Simulation summary

orthorhombic Ho₅Bi₃ [Pnma] | r2SCAN+rVV10 | Ho 5d partial density of states at the Fermi level per eV per Ho atom 0.90 | Bi 6s partial density of states at the Fermi level per eV per Bi atom 0.007 | Bi 6p partial density of states at the Fermi level per eV per Bi atom 0.095
trigonal LiYMgCl₆ [P-31c] | r²SCAN | nearest-neighbour Mg–Cl distance 2.51 angstrom | nearest-neighbour Y–Cl distance 2.64 angstrom | nearest-neighbour Li–Cl distance 2.68 angstrom
triclinic Sr₁₃Mn₈O₃₀ [P-1] | r2SCAN+U | electron effective mass perpendicular to the ac plane 8.9 m_e | m_e* along a 11 m_e
monoclinic Bi₂NiZrO₆ [P2₁/c] | r2SCAN+U | bismuth electric field gradient (V_zz) -12.1 ×10²¹ V/m² | Bi-site field-gradient asymmetry parameter 0.80 | Bi NQCC (absolute value) 124 MHz | frequency of the uppermost Bi NQR line 19.5 MHz | nickel electric field gradient (V_zz) -1.05 ×10²¹ V/m² | Ni-site field-gradient asymmetry parameter 0.54
Tl3PmSe3 [P21/m] | r2SCAN+rVV10 shifted to the HSE06 gap | refractive index extrapolated to infinite wavelength 2.86 | electronic contribution to the dielectric constant 8.16 | refractive index at a wavelength of 589 nm 3.36 | long-wavelength Δn 0.070 | Δn(589 nm) 0.152 | optical absorption edge at 1 μm⁻¹ (direct transitions only) 2.02 eV
orthorhombic Co₂FeF₈ [Fmm2] | r2SCAN+U | m_e* along a 5.1 m_e | electron effective mass along b 7.8 m_e
cubic Laves phase EuPt₂ | r²SCAN | second-order elastic constant C11 214 GPa | second-order elastic constant C12 112 GPa | second-order elastic constant C44 71.7 GPa
monoclinic KGe₅Br₁₁ [C2/m] | r2SCAN+rVV10 | formation energy from the elements -0.66 eV/atom